Relaxed structures from a DFT study of RhCl(CO)2 adsorbed on Si-terminated MnP-type RhSi(011) (axes b < a < c) precovered with 7.6 I per nm²

They can include metastable forms and reference structures, such as a clean host or a free molecule. Learned potentials proposed many of the starting structures, and made any amorphous part.

A slab (C2ClI12O2Rh49Si48), relaxed in rev-vdW-DF2 with the first 48 atoms held:
114
Lattice="13.2151 0 0 -5.5688 11.9845 0 0 0 27.5" pbc="T T F"
Si 12.645 1.027 6
Si 5.431 1.414 6
Si 7.949 4.023 6
Si 0.735 4.41 6
Si 3.253 7.019 6
Si 9.255 7.406 6
Si -1.443 10.016 6
Si 4.559 10.403 6
Rh 10.353 0.718 6.726
Rh 1.421 2.201 6.726
Rh 5.657 3.714 6.726
Rh 9.94 5.197 6.726
Rh 0.961 6.71 6.726
Rh 5.244 8.194 6.726
Rh -3.735 9.707 6.726
Rh 0.548 11.19 6.726
Rh 3.475 0.243 6.992
Rh 7.711 1.756 6.992
Rh -1.221 3.239 6.992
Rh 3.015 4.752 6.992
Rh 7.298 6.235 6.992
Rh -1.681 7.748 6.992
Rh 2.602 9.231 6.992
Rh 6.838 10.744 6.992
Si 3.701 2.543 7.718
Si 9.702 2.93 7.718
Si -0.995 5.539 7.718
Si 5.006 5.926 7.718
Si 7.524 8.535 7.718
Si 0.31 8.922 7.718
Si 2.828 11.531 7.718
Si -4.386 11.918 7.718
Si 0.161 2.173 8.795
Si 6.162 2.559 8.795
Si 8.68 5.169 8.795
Si 1.466 5.556 8.795
Si 3.984 8.165 8.795
Si -3.23 8.552 8.795
Si -0.712 11.161 8.795
Si 5.289 11.548 8.795
Rh 6.848 0.35 9.521
Rh 11.084 1.863 9.521
Rh 2.152 3.346 9.521
Rh 6.388 4.859 9.521
Rh -2.544 6.343 9.521
Rh 1.692 7.856 9.521
Rh 5.975 9.339 9.521
Rh -3.004 10.852 9.521
Rh 4.233 1.393 9.754
Rh 8.435 2.925 9.755
Rh -0.474 4.415 9.794
Rh 3.769 5.931 9.792
Rh 8.053 7.385 9.758
Rh -0.956 8.919 9.76
Rh 3.354 10.41 9.792
Rh 7.591 11.921 9.799
Si 9.061 0.739 10.541
Si 1.983 1.045 10.535
Si 4.464 3.699 10.521
Si 10.418 4.105 10.531
Si -0.321 6.726 10.543
Si 5.805 7.03 10.542
Si 8.282 9.688 10.527
Si 1.039 10.1 10.515
Si 11.673 0.805 11.555
Si 0.944 3.45 11.562
Si 2.287 6.795 11.559
Si 4.767 9.435 11.556
Si 5.687 0.448 11.668
Si 6.97 3.852 11.671
Si 9.495 6.447 11.66
Si -2.43 9.836 11.663
Rh -1.34 3.152 12.292
Rh 2.984 4.599 12.286
Rh 2.486 9.147 12.278
Rh 6.807 10.6 12.299
Rh 3.359 0.175 12.376
Rh 7.7 1.63 12.387
Rh 7.184 6.169 12.399
Rh -1.703 7.608 12.391
Rh 0.699 1.167 12.541
Rh 5.018 2.666 12.536
Rh 8.837 8.662 12.55
Rh -0.139 10.159 12.524
Rh 9.27 4.189 12.578
Rh 0.332 5.63 12.569
Rh 4.52 7.158 12.552
Rh 4.147 11.616 12.55
Si 9.982 1.923 13.181
Si 2.67 2.379 13.171
Si 0.612 7.92 13.195
Si 6.487 8.371 13.173
Si -1.963 5.359 13.308
Si -4.133 10.953 13.346
Si 1.835 11.348 13.341
Si 5.25 4.955 13.352
I -0.86 1.959 14.712
I 2.948 7.961 14.715
I 5.523 10.534 14.741
I 1.69 4.565 14.773
I -1.089 8.892 14.913
I 4.255 1.315 14.96
I 8.348 2.915 14.985
I 8.093 7.294 14.976
I 5.303 4.925 15.916
I -4.07 10.924 15.908
I 1.746 11.371 15.896
I -2.076 5.406 16.072
Rh 0.258 5.067 17.51
Cl 0.799 7.339 17.45
C -0.265 3.321 17.841
O -0.584 2.26 18.162
C 1.759 4.875 18.577
O 2.7 4.762 19.224

A slab (C2ClI12O2Rh49Si48), relaxed in rev-vdW-DF2 with the first 48 atoms held:
114
Lattice="13.2151 0 0 -5.5688 11.9845 0 0 0 27.5" pbc="T T F"
Si 12.645 1.027 6
Si 5.431 1.414 6
Si 7.949 4.023 6
Si 0.735 4.41 6
Si 3.253 7.019 6
Si 9.255 7.406 6
Si -1.443 10.016 6
Si 4.559 10.403 6
Rh 10.353 0.718 6.726
Rh 1.421 2.201 6.726
Rh 5.657 3.714 6.726
Rh 9.94 5.197 6.726
Rh 0.961 6.71 6.726
Rh 5.244 8.194 6.726
Rh -3.735 9.707 6.726
Rh 0.548 11.19 6.726
Rh 3.475 0.243 6.992
Rh 7.711 1.756 6.992
Rh -1.221 3.239 6.992
Rh 3.015 4.752 6.992
Rh 7.298 6.235 6.992
Rh -1.681 7.748 6.992
Rh 2.602 9.231 6.992
Rh 6.838 10.744 6.992
Si 3.701 2.543 7.718
Si 9.702 2.93 7.718
Si -0.995 5.539 7.718
Si 5.006 5.926 7.718
Si 7.524 8.535 7.718
Si 0.31 8.922 7.718
Si 2.828 11.531 7.718
Si -4.386 11.918 7.718
Si 0.161 2.173 8.795
Si 6.162 2.559 8.795
Si 8.68 5.169 8.795
Si 1.466 5.556 8.795
Si 3.984 8.165 8.795
Si -3.23 8.552 8.795
Si -0.712 11.161 8.795
Si 5.289 11.548 8.795
Rh 6.848 0.35 9.521
Rh 11.084 1.863 9.521
Rh 2.152 3.346 9.521
Rh 6.388 4.859 9.521
Rh -2.544 6.343 9.521
Rh 1.692 7.856 9.521
Rh 5.975 9.339 9.521
Rh -3.004 10.852 9.521
Rh 8.071 7.411 9.746
Rh 4.232 1.407 9.784
Rh 8.435 2.927 9.758
Rh -0.463 4.416 9.8
Rh 3.752 5.927 9.821
Rh -0.942 8.922 9.804
Rh 3.368 10.396 9.803
Rh 7.576 11.905 9.785
Si 9.065 0.741 10.481
Si 1.955 1.067 10.467
Si 4.422 3.711 10.538
Si 10.445 4.083 10.506
Si -0.292 6.718 10.526
Si 5.799 7.065 10.469
Si 8.234 9.703 10.491
Si 1.092 10.072 10.494
Si 11.663 0.731 11.534
Si 5.67 0.442 11.644
Si 0.958 3.433 11.594
Si 9.43 6.34 11.626
Si 2.222 6.764 11.626
Si 4.754 9.341 11.599
Si -2.464 9.732 11.596
Si 6.951 3.777 11.657
Rh 7.116 6.104 12.198
Rh 3.327 0.052 12.282
Rh -1.341 3.088 12.279
Rh -1.786 7.53 12.33
Rh 6.725 10.502 12.339
Rh 7.656 1.575 12.373
Rh 2.962 4.547 12.394
Rh 2.44 9.069 12.351
Rh 0.67 1.073 12.467
Rh 4.971 2.615 12.54
Rh 9.239 4.12 12.515
Rh 4.502 7.092 12.481
Rh 8.786 8.585 12.485
Rh -0.184 10.102 12.457
Rh 4.114 11.576 12.457
Rh 0.275 5.607 12.552
Si 9.957 1.885 13.057
Si 2.665 2.178 13.126
Si 5.29 4.937 13.278
Si -4.293 10.906 13.349
Si 1.869 11.279 13.331
Si -2.001 5.209 13.399
Si 0.394 7.952 13.367
Si 6.603 8.114 13.386
I -0.616 2.024 14.664
I -3.167 7.859 14.674
I 3.407 8.043 14.687
I 5.396 10.896 14.683
I -1.246 11.164 14.652
I 8.353 2.831 14.894
I 1.561 5.021 14.868
Rh 3.497 3.174 15.064
Cl 5.396 4.923 15.475
C 4.902 2.056 15.708
I 2.075 11.294 15.922
I -2.055 4.888 16.045
I 6.78 7.885 15.996
I 0.169 8.005 15.993
I -4.413 11.135 15.976
O 5.641 1.727 16.528
C 2.457 2.674 16.553
O 1.869 2.358 17.488

A slab (C2ClI12O2Rh49Si48), relaxed in rev-vdW-DF2 with the first 48 atoms held:
114
Lattice="13.2151 0 0 -5.5688 11.9845 0 0 0 27.5" pbc="T T F"
Si 12.645 1.027 6
Si 5.431 1.414 6
Si 7.949 4.023 6
Si 0.735 4.41 6
Si 3.253 7.019 6
Si 9.255 7.406 6
Si -1.443 10.016 6
Si 4.559 10.403 6
Rh 10.353 0.718 6.726
Rh 1.421 2.201 6.726
Rh 5.657 3.714 6.726
Rh 9.94 5.197 6.726
Rh 0.961 6.71 6.726
Rh 5.244 8.194 6.726
Rh -3.735 9.707 6.726
Rh 0.548 11.19 6.726
Rh 3.475 0.243 6.992
Rh 7.711 1.756 6.992
Rh -1.221 3.239 6.992
Rh 3.015 4.752 6.992
Rh 7.298 6.235 6.992
Rh -1.681 7.748 6.992
Rh 2.602 9.231 6.992
Rh 6.838 10.744 6.992
Si 3.701 2.543 7.718
Si 9.702 2.93 7.718
Si -0.995 5.539 7.718
Si 5.006 5.926 7.718
Si 7.524 8.535 7.718
Si 0.31 8.922 7.718
Si 2.828 11.531 7.718
Si -4.386 11.918 7.718
Si 0.161 2.173 8.795
Si 6.162 2.559 8.795
Si 8.68 5.169 8.795
Si 1.466 5.556 8.795
Si 3.984 8.165 8.795
Si -3.23 8.552 8.795
Si -0.712 11.161 8.795
Si 5.289 11.548 8.795
Rh 6.848 0.35 9.521
Rh 11.084 1.863 9.521
Rh 2.152 3.346 9.521
Rh 6.388 4.859 9.521
Rh -2.544 6.343 9.521
Rh 1.692 7.856 9.521
Rh 5.975 9.339 9.521
Rh -3.004 10.852 9.521
Rh 4.233 1.394 9.754
Rh 8.433 2.925 9.754
Rh -0.474 4.417 9.787
Rh 3.769 5.931 9.793
Rh 8.053 7.385 9.759
Rh -0.956 8.918 9.76
Rh 3.354 10.41 9.795
Rh 7.591 11.92 9.797
Si 9.062 0.74 10.542
Si 1.982 1.046 10.534
Si 4.464 3.699 10.522
Si 10.416 4.107 10.524
Si -0.321 6.724 10.541
Si 5.806 7.03 10.544
Si 8.284 9.688 10.525
Si 1.039 10.099 10.519
Si 11.675 0.801 11.555
Si 0.946 3.452 11.56
Si 2.29 6.798 11.56
Si 4.767 9.435 11.558
Si 5.691 0.456 11.669
Si 6.971 3.853 11.671
Si 9.496 6.446 11.661
Si -2.428 9.84 11.662
Rh -1.34 3.149 12.262
Rh 2.985 4.6 12.287
Rh 2.485 9.148 12.293
Rh 6.81 10.601 12.298
Rh 3.361 0.177 12.376
Rh 7.706 1.635 12.392
Rh 7.186 6.169 12.401
Rh -1.7 7.61 12.39
Rh 0.698 1.167 12.54
Rh 5.019 2.669 12.539
Rh 8.841 8.662 12.547
Rh -0.136 10.166 12.53
Rh 4.149 11.615 12.548
Rh 9.273 4.186 12.577
Rh 0.333 5.633 12.571
Rh 4.524 7.159 12.554
Si 9.998 1.92 13.192
Si 2.668 2.38 13.174
Si 0.603 7.926 13.178
Si 6.494 8.373 13.171
Si -1.961 5.354 13.304
Si -4.132 10.956 13.348
Si 1.839 11.356 13.343
Si 5.252 4.955 13.353
I -0.873 2.002 14.695
I 2.977 7.969 14.733
I 5.532 10.553 14.738
I 1.689 4.567 14.775
I -1.105 8.895 14.93
I 4.251 1.314 14.959
I 8.34 2.918 14.976
I 8.097 7.298 14.979
I 5.305 4.92 15.92
I -4.077 10.938 15.903
I 1.748 11.385 15.898
I -2.076 5.339 16.075
Rh 0.256 4.989 17.498
C 0.576 6.812 17.533
O 0.8 7.933 17.688
Cl -0.248 2.729 17.859
C 1.742 4.674 18.56
O 2.668 4.464 19.203

A slab (C2ClI12O2Rh49Si48), relaxed in rev-vdW-DF2 with the first 48 atoms held:
114
Lattice="13.2151 0 0 -5.5688 11.9845 0 0 0 27.5" pbc="T T F"
Si 12.645 1.027 6
Si 5.431 1.414 6
Si 7.949 4.023 6
Si 0.735 4.41 6
Si 3.253 7.019 6
Si 9.255 7.406 6
Si -1.443 10.016 6
Si 4.559 10.403 6
Rh 10.353 0.718 6.726
Rh 1.421 2.201 6.726
Rh 5.657 3.714 6.726
Rh 9.94 5.197 6.726
Rh 0.961 6.71 6.726
Rh 5.244 8.194 6.726
Rh -3.735 9.707 6.726
Rh 0.548 11.19 6.726
Rh 3.475 0.243 6.992
Rh 7.711 1.756 6.992
Rh -1.221 3.239 6.992
Rh 3.015 4.752 6.992
Rh 7.298 6.235 6.992
Rh -1.681 7.748 6.992
Rh 2.602 9.231 6.992
Rh 6.838 10.744 6.992
Si 3.701 2.543 7.718
Si 9.702 2.93 7.718
Si -0.995 5.539 7.718
Si 5.006 5.926 7.718
Si 7.524 8.535 7.718
Si 0.31 8.922 7.718
Si 2.828 11.531 7.718
Si -4.386 11.918 7.718
Si 0.161 2.173 8.795
Si 6.162 2.559 8.795
Si 8.68 5.169 8.795
Si 1.466 5.556 8.795
Si 3.984 8.165 8.795
Si -3.23 8.552 8.795
Si -0.712 11.161 8.795
Si 5.289 11.548 8.795
Rh 6.848 0.35 9.521
Rh 11.084 1.863 9.521
Rh 2.152 3.346 9.521
Rh 6.388 4.859 9.521
Rh -2.544 6.343 9.521
Rh 1.692 7.856 9.521
Rh 5.975 9.339 9.521
Rh -3.004 10.852 9.521
Rh 4.246 1.409 9.746
Rh 8.445 2.937 9.787
Rh -0.474 4.385 9.759
Rh 3.756 5.944 9.763
Rh 8.052 7.399 9.802
Rh -0.935 8.93 9.821
Rh 3.368 10.399 9.78
Rh 7.572 11.92 9.79
Si 9.103 0.73 10.47
Si 1.98 1.08 10.463
Si 4.398 3.728 10.474
Si 10.474 4.075 10.478
Si -0.3 6.7 10.507
Si 5.773 7.057 10.504
Si 8.241 9.723 10.496
Si 1.088 10.064 10.502
Si 5.566 0.328 11.611
Si 11.631 0.755 11.585
Si 0.948 3.396 11.63
Si 6.9 3.752 11.596
Si 9.429 6.364 11.602
Si 2.24 6.712 11.643
Si 4.762 9.347 11.6
Si -2.467 9.789 11.658
Rh 3.247 0.126 12.24
Rh 2.965 4.503 12.23
Rh 2.454 9.046 12.238
Rh 7.615 1.52 12.277
Rh -1.385 3.076 12.276
Rh 7.128 6.024 12.333
Rh 6.745 10.514 12.326
Rh 0.642 1.099 12.412
Rh -1.811 7.512 12.352
Rh 4.972 2.554 12.466
Rh 9.194 4.075 12.47
Rh 0.265 5.583 12.462
Rh 4.521 7.088 12.511
Rh 8.777 8.563 12.467
Rh 4.121 11.585 12.463
Rh -0.252 10.042 12.559
Si 1.894 11.263 13.188
Si 2.72 2.284 13.29
Si 5.047 4.88 13.346
Si -1.982 5.202 13.322
Si -4.22 10.961 13.318
Si 9.789 1.921 13.355
Si 0.387 7.788 13.352
Si 6.577 8.188 13.359
I -0.384 2.156 14.603
C -0.523 10.579 14.588
I 6.242 1.745 14.658
I 8.048 4.979 14.666
I -3.061 8.039 14.676
I 5.439 10.933 14.666
I 3.365 7.921 14.773
Rh 1.283 9.788 14.841
O -1.321 11.082 15.283
Cl 0.206 7.607 15.584
I 2.763 2.223 15.915
I -1.757 5.02 15.924
I -4.377 11.029 15.944
I 9.511 1.787 15.984
I 4.822 4.927 15.991
I 6.744 8.012 16.031
C 1.764 10.619 16.474
O 1.983 11.084 17.504

A slab (C2ClI12O2Rh49Si48), relaxed in rev-vdW-DF2 with the first 48 atoms held:
114
Lattice="13.2151 0 0 -5.5688 11.9845 0 0 0 27.5" pbc="T T F"
Si 12.645 1.027 6
Si 5.431 1.414 6
Si 7.949 4.023 6
Si 0.735 4.41 6
Si 3.253 7.019 6
Si 9.255 7.406 6
Si -1.443 10.016 6
Si 4.559 10.403 6
Rh 10.353 0.718 6.726
Rh 1.421 2.201 6.726
Rh 5.657 3.714 6.726
Rh 9.94 5.197 6.726
Rh 0.961 6.71 6.726
Rh 5.244 8.194 6.726
Rh -3.735 9.707 6.726
Rh 0.548 11.19 6.726
Rh 3.475 0.243 6.992
Rh 7.711 1.756 6.992
Rh -1.221 3.239 6.992
Rh 3.015 4.752 6.992
Rh 7.298 6.235 6.992
Rh -1.681 7.748 6.992
Rh 2.602 9.231 6.992
Rh 6.838 10.744 6.992
Si 3.701 2.543 7.718
Si 9.702 2.93 7.718
Si -0.995 5.539 7.718
Si 5.006 5.926 7.718
Si 7.524 8.535 7.718
Si 0.31 8.922 7.718
Si 2.828 11.531 7.718
Si -4.386 11.918 7.718
Si 0.161 2.173 8.795
Si 6.162 2.559 8.795
Si 8.68 5.169 8.795
Si 1.466 5.556 8.795
Si 3.984 8.165 8.795
Si -3.23 8.552 8.795
Si -0.712 11.161 8.795
Si 5.289 11.548 8.795
Rh 6.848 0.35 9.521
Rh 11.084 1.863 9.521
Rh 2.152 3.346 9.521
Rh 6.388 4.859 9.521
Rh -2.544 6.343 9.521
Rh 1.692 7.856 9.521
Rh 5.975 9.339 9.521
Rh -3.004 10.852 9.521
Rh 4.233 1.394 9.753
Rh 8.435 2.924 9.756
Rh -0.473 4.416 9.8
Rh 3.767 5.928 9.796
Rh 8.055 7.386 9.758
Rh -0.956 8.919 9.759
Rh 3.354 10.41 9.795
Rh 7.59 11.924 9.798
Si 9.062 0.738 10.544
Si 1.984 1.044 10.534
Si 4.464 3.695 10.523
Si 10.421 4.101 10.536
Si -0.326 6.729 10.541
Si 5.802 7.037 10.535
Si 8.283 9.693 10.521
Si 1.039 10.099 10.516
Si 11.676 0.811 11.559
Si 0.944 3.444 11.558
Si 2.287 6.801 11.558
Si 4.767 9.436 11.557
Si 5.69 0.452 11.668
Si 6.974 3.845 11.669
Si 9.499 6.445 11.655
Si -2.429 9.835 11.669
Rh -1.336 3.156 12.312
Rh 2.988 4.606 12.292
Rh 2.485 9.146 12.29
Rh 6.809 10.602 12.292
Rh 3.362 0.174 12.374
Rh 7.702 1.629 12.395
Rh 7.186 6.164 12.387
Rh -1.699 7.609 12.398
Rh 0.702 1.168 12.54
Rh 5.019 2.667 12.539
Rh 4.524 7.158 12.545
Rh 8.837 8.658 12.534
Rh -0.137 10.161 12.527
Rh 9.271 4.185 12.577
Rh 0.331 5.629 12.56
Rh 4.149 11.615 12.554
Si 9.99 1.922 13.184
Si 2.673 2.374 13.171
Si 0.598 7.926 13.179
Si 6.49 8.372 13.168
Si 5.262 4.954 13.349
Si -1.973 5.373 13.313
Si -4.134 10.953 13.342
Si 1.836 11.349 13.343
I -0.834 1.942 14.741
I 1.713 4.549 14.732
I 2.974 7.96 14.726
I 5.534 10.53 14.736
I 8.091 7.258 14.925
I 4.255 1.301 14.958
I 8.336 2.894 14.981
I -1.085 8.869 14.976
I 5.324 4.921 15.907
I -4.069 10.889 15.88
I 1.75 11.368 15.908
I -2.082 5.237 16.036
C 0.359 6.874 17.629
O 1.477 6.587 17.661
Rh -1.432 7.331 17.675
Cl 9.494 7.744 17.959
C -1.147 8.54 19.045
O -0.981 9.294 19.895

A slab (C2ClI12O2Rh49Si48), relaxed in rev-vdW-DF2 with the first 48 atoms held:
114
Lattice="13.2151 0 0 -5.5688 11.9845 0 0 0 30" pbc="T T F"
Si 12.645 1.027 6
Si 5.431 1.414 6
Si 7.949 4.023 6
Si 0.735 4.41 6
Si 3.253 7.019 6
Si 9.255 7.406 6
Si -1.443 10.016 6
Si 4.559 10.403 6
Rh 10.353 0.718 6.726
Rh 1.421 2.201 6.726
Rh 5.657 3.714 6.726
Rh 9.94 5.197 6.726
Rh 0.961 6.71 6.726
Rh 5.244 8.194 6.726
Rh -3.735 9.707 6.726
Rh 0.548 11.19 6.726
Rh 3.475 0.243 6.992
Rh 7.711 1.756 6.992
Rh -1.221 3.239 6.992
Rh 3.015 4.752 6.992
Rh 7.298 6.235 6.992
Rh -1.681 7.748 6.992
Rh 2.602 9.231 6.992
Rh 6.838 10.744 6.992
Si 3.701 2.543 7.718
Si 9.702 2.93 7.718
Si -0.995 5.539 7.718
Si 5.006 5.926 7.718
Si 7.524 8.535 7.718
Si 0.31 8.922 7.718
Si 2.828 11.531 7.718
Si -4.386 11.918 7.718
Si 0.161 2.173 8.795
Si 6.162 2.559 8.795
Si 8.68 5.169 8.795
Si 1.466 5.556 8.795
Si 3.984 8.165 8.795
Si -3.23 8.552 8.795
Si -0.712 11.161 8.795
Si 5.289 11.548 8.795
Rh 6.848 0.35 9.521
Rh 11.084 1.863 9.521
Rh 2.152 3.346 9.521
Rh 6.388 4.859 9.521
Rh -2.544 6.343 9.521
Rh 1.692 7.856 9.521
Rh 5.975 9.339 9.521
Rh -3.004 10.852 9.521
Rh 4.233 1.394 9.757
Rh 8.436 2.928 9.757
Rh -0.469 4.418 9.798
Rh 3.768 5.93 9.798
Rh 8.056 7.386 9.757
Rh -0.956 8.92 9.757
Rh 3.354 10.41 9.798
Rh 7.591 11.923 9.798
Si 9.065 0.739 10.541
Si 1.983 1.042 10.541
Si 4.461 3.697 10.524
Si 10.429 4.105 10.523
Si -0.327 6.732 10.541
Si 5.806 7.034 10.541
Si 8.284 9.69 10.523
Si 1.037 10.098 10.523
Si 11.68 0.811 11.56
Si 0.945 3.443 11.56
Si 2.288 6.803 11.56
Si 4.768 9.436 11.56
Si 5.685 0.449 11.667
Si 6.967 3.847 11.667
Si 9.509 6.441 11.666
Si -2.425 9.839 11.667
Rh -1.338 3.154 12.298
Rh 2.988 4.61 12.298
Rh 2.485 9.146 12.298
Rh 6.811 10.602 12.297
Rh 3.362 0.175 12.386
Rh 7.697 1.625 12.386
Rh 7.185 6.167 12.385
Rh -1.695 7.617 12.385
Rh 5.017 2.667 12.54
Rh 9.26 4.176 12.54
Rh 8.84 8.659 12.539
Rh -0.132 10.168 12.54
Rh 0.704 1.169 12.552
Rh 0.327 5.625 12.552
Rh 4.527 7.161 12.551
Rh 4.15 11.617 12.552
Si 9.988 1.927 13.179
Si 2.671 2.379 13.179
Si 0.595 7.92 13.179
Si 6.494 8.372 13.178
Si 5.261 4.956 13.345
Si -1.982 5.362 13.346
Si -4.132 10.948 13.346
Si 1.841 11.354 13.345
I -0.846 1.968 14.736
I 1.705 4.556 14.735
I 2.977 7.96 14.735
I 5.529 10.548 14.735
I 4.261 1.305 14.965
I 8.343 2.918 14.96
I 8.085 7.296 14.958
I -1.048 8.91 14.962
I 5.325 4.916 15.91
I -2.046 5.402 15.911
I -4.065 10.902 15.91
I 1.779 11.395 15.911
O -3.13 10.226 19.548
C -2.865 10.673 20.576
O 3.894 1.901 20.815
C 3.589 0.918 21.332
Rh -2.464 11.332 22.195
Cl -2.888 9.742 23.7
